{"formula": "Ru₂MoNb₃", "sg": "P4/mmm", "xc": "DFT (r2SCAN)", "calculated energy band gap [eV]": 0.0}
{"formula": "WRb₂ClI₂Br₃", "sg": "Fmm2", "case": "+0.5% [100] uniaxial strain", "xc": "DFT (PBEsol)", "atomic volume [Å3/atom]": 33}
{"formula": "ZnCd₃SeTe₃", "sg": "P3m1", "xc": "mBJ", "median energy of optical transitions [eV]": 5.114}
{"formula": "C11H17NO3", "sg": "P1", "case": "+0.75% uniaxial strain along [001]", "xc": "HSE06+D3(BJ)", "calculated minimum direct band gap [eV]": 5.661}
{"formula": "Hg₄SSe₂Te", "sg": "R3m", "case": "(101̄0) biaxial strain, ε = +0.75%", "xc": "DFT (PBEsol)", "strain-induced change in total energy [meV/atom]": 0.537, "average of the two in-plane principal stresses (tension taken as positive) [GPa]": 0.444}
{"formula": "Zr₇Te", "sg": "Fm3̄m", "xc": "hybrid DFT (HSE06)", "average DOS within approximately ±0.2 eV of the Fermi level [states/eV per atom]": 0.868}
{"formula": "Rh₈Ru", "sg": "I4/mmm", "case": "(001) biaxial strain, ε = -2%", "xc": "PET-OMAD-S (machine-learned potential)", "atomic volume [Å3/atom]": 13}
{"formula": "V4Mo3Ru2", "sg": "P-3m1", "xc": "DFT (PBEsol)", "ΔEf [eV/atom]": -0.2}
{"formula": "Ni₆CrY", "sg": "P4/mmm", "xc": "DFT (LDA)", "atomic volume [Å3/atom]": 12}
{"formula": "IrK₂F₆", "sg": "P3̄m1", "xc": "vdW-DF-cx", "average DOS within approximately ±0.2 eV of the Fermi level [states/eV per atom]": 0.818, "spin polarization around the Fermi energy [%]": -96.27, "maximum local spin moment [Bohr magnetons]": 0.653}
{"formula": "Pt₆CrMo", "sg": "P4/mmm", "xc": "DFT (PBEsol)", "ΔEf [eV/atom]": -0.2}
{"formula": "GaIn₄P₃As₂", "sg": "Imm2", "xc": "hybrid DFT (HSE06)", "lattice parameter along the a axis [Å]": 4.150, "b-axis length [Å]": 20.84, "c lattice constant [Å]": 5.869, "ρ_calc [g/cc]": 5.049, "average nearest-neighbor distance ⟨dNN⟩ [Å]": 2.499, "minimum first-shell distance around Ga [Å]": 2.378}